Computed values

With r2SCAN+rVV10, we obtain for EuSn2I6 in R-3m an electron density-of-states effective mass of 0.51 m₀, an electron effective density of states (Nc) at 300 K of 9e+18 cm^-3, an energy separation to the next conduction band of the same spin of 0.09 eV, a spin splitting between the conduction band edges of 0.00 eV, an effective hole mass of 15 m₀ and a valence-band density-of-states effective mass of 7.3 m₀.
Calculations on Rb5ClF4 in C2/m with r2SCAN+rVV10 yield an electron density-of-states effective mass of 0.47 m₀, an electron effective density of states (Nc) at 300 K of 8e+18 cm^-3, an energy distance from the lowest conduction band to the next of 1.79 eV, an effective hole mass of 3.8 m₀, a valence-band density-of-states effective mass of 8.4 m₀ and an effective density of states in the valence band at 300 K of 6.1e+20 cm^-3.
With DFT-r2SCAN, we obtain for KGa(SO4)2 in C2/m an electron density-of-states effective mass of 0.73 m₀, an electron effective density of states (Nc) at 300 K of 1.6e+19 cm^-3, an energy distance from the lowest conduction band to the next of 1.97 eV, an effective hole mass of 3.3 m₀, a valence-band density-of-states effective mass of 4.4 m₀ and an effective density of states in the valence band at 300 K of 2.3e+20 cm^-3.
Calculations on C13H19NO in Cc with r2SCAN+rVV10 yield an electron density-of-states effective mass of 1.8 m₀, an electron effective density of states (Nc) at 300 K of 6.1e+19 cm^-3, an energy distance from the lowest conduction band to the next of 0.27 eV, an effective hole mass of 9.0 m₀, a valence-band density-of-states effective mass of 6.7 m₀ and an effective density of states in the valence band at 300 K of 4.3e+20 cm^-3.
With DFT-r2SCAN, we obtain for Y2Zr24O51 in Pmm2 an electron density-of-states effective mass of 0.82 m₀, an electron effective density of states (Nc) at 300 K of 1.9e+19 cm^-3, an energy distance from the lowest conduction band to the next of 1.05 eV, an effective hole mass of 1.9 m₀, a valence-band density-of-states effective mass of 0.92 m₀ and an effective density of states in the valence band at 300 K of 2.2e+19 cm^-3.
Calculations on LaCuBr4 in C2/c with r2SCAN+rVV10 yield an electron density-of-states effective mass of 36 m₀, an electron effective density of states (Nc) at 300 K of 5.5e+21 cm^-3, an energy distance from the lowest conduction band to the next of 0.00 eV, an effective hole mass of 2.1 m₀, a valence-band density-of-states effective mass of 1.9 m₀ and an effective density of states in the valence band at 300 K of 6.5e+19 cm^-3.
With DFT-r2SCAN, we obtain for La2SiO4(CN2) in P-1 an electron density-of-states effective mass of 11 m₀, an electron effective density of states (Nc) at 300 K of 9.8e+20 cm^-3, an energy distance from the lowest conduction band to the next of 0.00 eV, an effective hole mass of 1.6 m₀, a valence-band density-of-states effective mass of 3.5 m₀ and an effective density of states in the valence band at 300 K of 1.7e+20 cm^-3.
Calculations on Ba2PaAs3 in C2/m with r2SCAN+rVV10 yield an electron density-of-states effective mass of 0.85 m₀, an electron effective density of states (Nc) at 300 K of 2e+19 cm^-3, an energy distance from the lowest conduction band to the next of 0.21 eV, an effective hole mass of 1.4 m₀, a valence-band density-of-states effective mass of 2.6 m₀ and an effective density of states in the valence band at 300 K of 1.1e+20 cm^-3.
With r2SCAN+rVV10, we obtain for ordered Cs0.5Rb1.5TlBr3 in C2/m an electron density-of-states effective mass of 0.66 m₀, an electron effective density of states (Nc) at 300 K of 1.3e+19 cm^-3, an energy distance from the lowest conduction band to the next of 0.18 eV, an effective hole mass of 5.9 m₀, a valence-band density-of-states effective mass of 8.6 m₀ and an effective density of states in the valence band at 300 K of 6.3e+20 cm^-3.
With r2SCAN+rVV10, we obtain for C8H30N4O12P4 in P-1 an electron density-of-states effective mass of 2.8 m₀, an electron effective density of states (Nc) at 300 K of 1.1e+20 cm^-3, an energy distance from the lowest conduction band to the next of 0.45 eV, an effective hole mass of 10 m₀, a valence-band density-of-states effective mass of 11 m₀ and an effective density of states in the valence band at 300 K of 9e+20 cm^-3.
With r2SCAN+rVV10, we obtain for C16H23N3O5 in P1 an electron density-of-states effective mass of 5.9 m₀, an electron effective density of states (Nc) at 300 K of 3.6e+20 cm^-3, an energy distance from the lowest conduction band to the next of 0.89 eV, an effective hole mass of 11 m₀, a valence-band density-of-states effective mass of 8.8 m₀ and an effective density of states in the valence band at 300 K of 6.5e+20 cm^-3.
With r2SCAN+rVV10, we obtain for SrCaMgBi2 in Cmc21 an electron density-of-states effective mass of 0.42 m₀, an electron effective density of states (Nc) at 300 K of 6.7e+18 cm^-3, an energy distance from the lowest conduction band to the next of 1.06 eV, an effective hole mass of 0.21 m₀, a valence-band density-of-states effective mass of 0.30 m₀ and an effective density of states in the valence band at 300 K of 4.2e+18 cm^-3.
With r2SCAN+rVV10, we obtain for RaHBr in P4/nmm an electron density-of-states effective mass of 0.51 m₀, an electron effective density of states (Nc) at 300 K of 9.1e+18 cm^-3, an energy distance from the lowest conduction band to the next of 0.53 eV, an effective hole mass of 1.4 m₀, a valence-band density-of-states effective mass of 2.5 m₀ and an effective density of states in the valence band at 300 K of 1e+20 cm^-3.
Calculations on Cd2ZrSnO6 in R3 with DFT-r2SCAN yield an electron density-of-states effective mass of 0.32 m₀, an electron effective density of states (Nc) at 300 K of 4.6e+18 cm^-3, an energy distance from the lowest conduction band to the next of 2.39 eV, an effective hole mass of 2.7 m₀, a valence-band density-of-states effective mass of 4.7 m₀ and an effective density of states in the valence band at 300 K of 2.5e+20 cm^-3.
Calculations on La3PSe6 in Cmc21 with r2SCAN+rVV10 yield an electron density-of-states effective mass of 3.7 m₀, an electron effective density of states (Nc) at 300 K of 1.8e+20 cm^-3, an energy distance from the lowest conduction band to the next of 0.00 eV, an effective hole mass of 1.2 m₀, a valence-band density-of-states effective mass of 2.2 m₀ and an effective density of states in the valence band at 300 K of 8.3e+19 cm^-3.
Calculations on Ca7H12Cl2 in P-6 with DFT-r2SCAN yield an electron density-of-states effective mass of 5.5 m₀, an electron effective density of states (Nc) at 300 K of 3.3e+20 cm^-3, an energy distance from the lowest conduction band to the next of 0.08 eV, an effective hole mass of 5.2 m₀, a valence-band density-of-states effective mass of 11 m₀ and an effective density of states in the valence band at 300 K of 8.8e+20 cm^-3.
With r2SCAN+rVV10, we obtain for ordered Ba1.5Sr1.5BiN in P63/mmc an electron density-of-states effective mass of 0.78 m₀, an electron effective density of states (Nc) at 300 K of 1.7e+19 cm^-3, an energy distance from the lowest conduction band to the next of 0.00 eV, an effective hole mass of 0.34 m₀, a valence-band density-of-states effective mass of 0.33 m₀ and an effective density of states in the valence band at 300 K of 4.8e+18 cm^-3.
With r2SCAN+rVV10, we obtain for C16H22O10Pb2 in P-1 an electron density-of-states effective mass of 4.0 m₀, an electron effective density of states (Nc) at 300 K of 2e+20 cm^-3, an energy distance from the lowest conduction band to the next of 0.05 eV, a valence-band density-of-states effective mass of 23 m₀, an effective density of states in the valence band at 300 K of 2.8e+21 cm^-3 and an energy offset between the first and second valence bands of 1.04 eV.
Calculations on C16H13Br2ClN2O3 in P21 with r2SCAN+rVV10 yield an electron density-of-states effective mass of 9.9 m₀, an electron effective density of states (Nc) at 300 K of 7.8e+20 cm^-3, an energy distance from the lowest conduction band to the next of 0.00 eV, an effective hole mass of 4.2 m₀, a valence-band density-of-states effective mass of 4.2 m₀ and an effective density of states in the valence band at 300 K of 2.2e+20 cm^-3.
Calculations on C30H24Cl2N8O2 in P-1 with r2SCAN+rVV10 yield an electron density-of-states effective mass of 6.7 m₀, an electron effective density of states (Nc) at 300 K of 4.4e+20 cm^-3, an energy distance from the lowest conduction band to the next of 0.00 eV, an effective hole mass of 5.4 m₀, a valence-band density-of-states effective mass of 7.7 m₀ and an effective density of states in the valence band at 300 K of 5.4e+20 cm^-3.
Calculations on pyrite-type MgO2 with DFT-r2SCAN yield an electron density-of-states effective mass of 15 m₀, an electron effective density of states (Nc) at 300 K of 1.4e+21 cm^-3, an energy distance from the lowest conduction band to the next of 0.00 eV, an effective hole mass of 4.0 m₀, a valence-band density-of-states effective mass of 9.0 m₀ and an effective density of states in the valence band at 300 K of 6.8e+20 cm^-3.
With DFT-r2SCAN, we obtain for MgAlON in Pca21 an electron density-of-states effective mass of 0.33 m₀, an electron effective density of states (Nc) at 300 K of 4.8e+18 cm^-3, an energy distance from the lowest conduction band to the next of 2.87 eV, an effective hole mass of 1.7 m₀, a valence-band density-of-states effective mass of 4.3 m₀ and an effective density of states in the valence band at 300 K of 2.3e+20 cm^-3.
With DFT-r2SCAN, we obtain for AgTaWO6 in R3 an electron density-of-states effective mass of 3.9 m₀, an electron effective density of states (Nc) at 300 K of 1.9e+20 cm^-3, an energy distance from the lowest conduction band to the next of 0.00 eV, an effective hole mass of 2.5 m₀, a valence-band density-of-states effective mass of 9.7 m₀ and an effective density of states in the valence band at 300 K of 7.6e+20 cm^-3.
Calculations on Mg30ZnCrO32 in P4/mmm with r2SCAN+U yield an electron density-of-states effective mass of 11 m₀, an electron effective density of states (Nc) at 300 K of 9.1e+20 cm^-3, an energy separation to the next conduction band of the same spin of 0.11 eV, a spin splitting between the conduction band edges of 0.12 eV, a valence-band density-of-states effective mass of 12 m₀ and an effective density of states in the valence band at 300 K of 1.1e+21 cm^-3.